zinc blende Al0.75Sc0.25N with Ge on 12.5% of the cation sites and compensating vacancies on 4.17% of the cation sites, stress-free, one quasi-random Al28Sc12Ge6N48 cell; r2SCAN+rVV10; average Bader charge per Al atom 2.49 e; average Bader charge per Sc atom 1.87 e; average Bader charge per Ge atom 2.04 e; average Bader charge per N atom -2.17 e
planar-constrained hexagonal h-Al₀.₈₃Sc₀.₁₇N with 2.08% of the cations replaced by La, stress-free, one quasi-random Al39Sc8LaN48 cell; r2SCAN+rVV10; average Bader charge per Al atom 2.51 e; average Bader charge per La atom 1.75 e; average Bader charge per Sc atom 1.88 e; average Bader charge per N atom -2.39 e
wurtzite Al₀.₇₅Sc₀.₂₅N co-doped with Ca on 2.08% of cation sites and O on 2.08% of anion sites, stress-free, one quasi-random Al35Sc12CaN47O cell; r2SCAN+rVV10; average Bader charge per Al atom 2.49 e; average Bader charge per Sc atom 1.89 e; average Bader charge per Ca atom 1.44 e; average Bader charge per N atom -2.34 e; average Bader charge per O atom -1.54 e
layered hexagonal AlN, held flat, clamped to the wurtzite phase's (0001) plane at -2% biaxial strain; r2SCAN+rVV10; average Bader charge per Al atom 2.53 e; average Bader charge per N atom -2.53 e
(Al, Sc)-codoped ZrO₂ in the antipolar Pbca structure (6.25% and 6.25% cation substitution, respectively, with compensating vacancies at 3.12% of O sites), stress-free, one quasi-random Zr28Al2Sc2O62 cell; r2SCAN+rVV10; average Bader charge per Al atom 2.60 e; average Bader charge per Zr atom 2.68 e; average Bader charge per Sc atom 2.12 e; average Bader charge per O atom -1.36 e
wurtzite AlN doped with La (8.33% of all cation sites), with the dopants restricted to alternating c-planes, stress-free, Al44La4N48 cell; r2SCAN+rVV10; average Bader charge per Al atom 2.49 e; average Bader charge per La atom 1.81 e; average Bader charge per N atom -2.43 e
Cr-doped rocksalt AlN with 25% of the cation sites substituted, stress-free, one quasi-random Al36Cr12N48 cell; r2SCAN+rVV10 (remark: an electronic state is unsure); average Bader charge per Al atom 2.54 e; average Bader charge per Cr atom 1.63 e; average Bader charge per N atom -2.31 e
boron-doped wurtzite AlN (8.33% of cation sites) with dopants filling consecutive basal planes in turn, stress-free, Al44B4N48 cell; r2SCAN+rVV10; average Bader charge per Al atom 2.50 e; average Bader charge per B atom 2.20 e; average Bader charge per N atom -2.48 e
HfO₂ in the tetragonal P42/nmc phase with 6.25% aluminum and 6.25% tantalum substitution on the cation sublattice, stress-free, one quasi-random Hf28Al2Ta2O64 cell; r2SCAN+rVV10 (remark: the tetragonal cell is distorted, and is tetragonal only on average); average Bader charge per Al atom 2.59 e; average Bader charge per Hf atom 2.73 e; average Bader charge per Ta atom 3.04 e; average Bader charge per O atom -1.37 e
calcium and titanium co-doped AlN, rocksalt phase, at 4.17% and 4.17% of the cation sites, respectively, stress-free, one quasi-random Al44Ca2Ti2N48 cell; r2SCAN+rVV10; average Bader charge per Al atom 2.54 e; average Bader charge per Ti atom 2.12 e; average Bader charge per Ca atom 1.36 e; average Bader charge per N atom -2.47 e
zinc blende AlN with Ca on 33.3% of the cation sites and V on 16.7% of the cation sites, stress-free, one quasi-random Al24Ca16V8N48 cell; r2SCAN+rVV10; average Bader charge per Al atom 2.47 e; average Bader charge per V atom 1.94 e; average Bader charge per Ca atom 1.43 e; average Bader charge per N atom -2.04 e
wz-AlN with a cation-site La concentration of 16.7%, (0001) film at +3% biaxial strain, one quasi-random Al40La8N48 cell; r2SCAN+rVV10; average Bader charge per Al atom 2.48 e; average Bader charge per La atom 1.83 e; average Bader charge per N atom -2.37 e
Al,Ga-codoped polar orthorhombic (Pca2_1) Hf₀.₅Zr₀.₅O₂ with Al on 6.25% and Ga on 6.25% of the cation sites and compensating vacancies on 3.12% of the O sites, stress-free, one quasi-random Hf14Zr14Al2Ga2O62 cell; r2SCAN+rVV10 (remark: the polar phase is strongly distorted); average Bader charge per Al atom 2.59 e; average Bader charge per Hf atom 2.72 e; average Bader charge per Zr atom 2.68 e; average Bader charge per Ga atom 2.01 e; average Bader charge per O atom -1.37 e
zinc blende AlN doped with 20.8% Sc on the cation sites, stress-free, one quasi-random Al38Sc10N48 cell; r2SCAN+rVV10; average Bader charge per Al atom 2.49 e; average Bader charge per Sc atom 1.87 e; average Bader charge per N atom -2.36 e
wz-AlN with a cation-site In concentration of 33.3%, (0001) film at 0% biaxial strain, one quasi-random Al32In16N48 cell; r2SCAN+rVV10; average Bader charge per Al atom 2.49 e; average Bader charge per In atom 1.55 e; average Bader charge per N atom -2.18 e
Al,Si-codoped polar orthorhombic (Pca2_1) HfO₂ with Al on 6.25% and Si on 3.12% of the cation sites and compensating vacancies on 1.56% of the O sites, stress-free, one quasi-random Hf29Al2SiO63 cell; r2SCAN+rVV10; average Bader charge per Al atom 2.59 e; average Bader charge per Hf atom 2.73 e; average Bader charge per Si atom 3.32 e; average Bader charge per O atom -1.39 e
wurtzite Al0.67Sc0.33N with Ga on 16.7% of the cation sites, (0001) film at +1% biaxial strain, one quasi-random Al24Sc16Ga8N48 cell; r2SCAN+rVV10; average Bader charge per Al atom 2.49 e; average Bader charge per Sc atom 1.89 e; average Bader charge per Ga atom 1.63 e; average Bader charge per N atom -2.15 e
wz-Al₀.₇₅Sc₀.₂₅N with a cation-site Ga concentration of 16.7%, (0001) film at +1% biaxial strain, one quasi-random Al28Sc12Ga8N48 cell; r2SCAN+rVV10; average Bader charge per Al atom 2.49 e; average Bader charge per Ga atom 1.64 e; average Bader charge per Sc atom 1.89 e; average Bader charge per N atom -2.20 e
wurtzite AlN co-doped with Zn (8.33% of cation sites) and Zr (8.33% of cation sites), (0001) film at -1% biaxial strain, one quasi-random Al40Zn4Zr4N48 cell; r2SCAN+rVV10; average Bader charge per Al atom 2.50 e; average Bader charge per Zn atom 1.09 e; average Bader charge per Zr atom 2.28 e; average Bader charge per N atom -2.36 e
planar-constrained hexagonal h-AlN with 8.33% of the cations replaced by Sc, stress-free, one quasi-random Al44Sc4N48 cell; r2SCAN+rVV10; average Bader charge per Al atom 2.52 e; average Bader charge per Sc atom 1.88 e; average Bader charge per N atom -2.47 e
wurtzite AlN with La on 25% of the cation sites, with the dopants filling whole columns along c, stress-free, Al36La12N48 cell; r2SCAN+rVV10; average Bader charge per Al atom 2.47 e; average Bader charge per La atom 1.82 e; average Bader charge per N atom -2.31 e
rock salt AlN with In on 25% of the cation sites, stress-free, one quasi-random Al36In12N48 cell; r2SCAN+rVV10; average Bader charge per Al atom 2.53 e; average Bader charge per In atom 1.73 e; average Bader charge per N atom -2.33 e
aluminum- and fluorine-doped tetragonal ZrO₂ (space group P42/nmc) with Al on 6.25% of the cation sites and F on 3.12% of the anion sites, stress-free, one quasi-random Zr30Al2O62F2 cell; r2SCAN+rVV10; average Bader charge per Al atom 2.60 e; average Bader charge per Zr atom 2.70 e; average Bader charge per O atom -1.36 e; average Bader charge per F atom -0.84 e
wurtzite AlN co-doped with Sr (12.5% of cation sites) and Si (12.5% of cation sites), stress-free, one quasi-random Al36Sr6Si6N48 cell; r2SCAN+rVV10; average Bader charge per Al atom 2.49 e; average Bader charge per Si atom 3.12 e; average Bader charge per Sr atom 1.40 e; average Bader charge per N atom -2.43 e
Al-Ta co-doped m-ZrO₂ (P21/c), 3.12 cat% Al and 3.12 cat% Ta, stress-free, one quasi-random Zr30AlTaO64 cell; r2SCAN+rVV10; average Bader charge per Al atom 2.60 e; average Bader charge per Zr atom 2.68 e; average Bader charge per Ta atom 3.03 e; average Bader charge per O atom -1.35 e
Al,Sc-codoped polar orthorhombic (Pca2_1) HfO₂ with Al on 3.12% and Sc on 3.12% of the cation sites and compensating vacancies on 1.56% of the O sites, stress-free, one quasi-random Hf30AlScO63 cell; r2SCAN+rVV10; average Bader charge per Al atom 2.58 e; average Bader charge per Hf atom 2.73 e; average Bader charge per Sc atom 2.13 e; average Bader charge per O atom -1.37 e
polar orthorhombic (Pca21) Hf0.5Zr0.5O2 with Al on 6.25% of the cation sites and compensating vacancies on 1.56% of the O sites, (001) film at -1% biaxial strain, one quasi-random Hf15Zr15Al2O63 cell; r2SCAN+rVV10; average Bader charge per Al atom 2.60 e; average Bader charge per Hf atom 2.73 e; average Bader charge per Zr atom 2.68 e; average Bader charge per O atom -1.37 e
wurtzite AlN co-doped with Ca (16.7% of cation sites) and Ti (16.7% of cation sites), (0001) film at +3% biaxial strain, one quasi-random Al32Ca8Ti8N48 cell; r2SCAN+rVV10; average Bader charge per Al atom 2.48 e; average Bader charge per Ca atom 1.45 e; average Bader charge per Ti atom 2.03 e; average Bader charge per N atom -2.23 e
rock salt AlN with Mg on 4.17% of the cation sites and V on 2.08% of the cation sites, stress-free, one quasi-random Al45Mg2VN48 cell; r2SCAN+rVV10; average Bader charge per Al atom 2.54 e; average Bader charge per V atom 2.08 e; average Bader charge per Mg atom 1.71 e; average Bader charge per N atom -2.50 e
wurtzite Al₀.₆₇Sc₀.₃₃N with Ca on 12.5% of the cation sites and compensating vacancies on 4.17% of the N sites, stress-free, one quasi-random Al26Sc16Ca6N46 cell; r2SCAN+rVV10; average Bader charge per Al atom 2.48 e; average Bader charge per Sc atom 1.88 e; average Bader charge per Ca atom 1.43 e; average Bader charge per N atom -2.24 e
AlN in the flat-layer P6_3/mmc-type hexagonal structure (planarity imposed), with Zn on 25% and Si on 25% of cation sites, stress-free, one quasi-random Al24Zn12Si12N48 cell; r2SCAN+rVV10; average Bader charge per Al atom 2.52 e; average Bader charge per Zn atom 1.16 e; average Bader charge per Si atom 3.14 e; average Bader charge per N atom -2.34 e
wurtzite AlN with Y on 8.33% of the cation sites, (0001) film at +3% biaxial strain, one quasi-random Al44Y4N48 cell; r2SCAN+rVV10; average Bader charge per Al atom 2.49 e; average Bader charge per Y atom 2.00 e; average Bader charge per N atom -2.45 e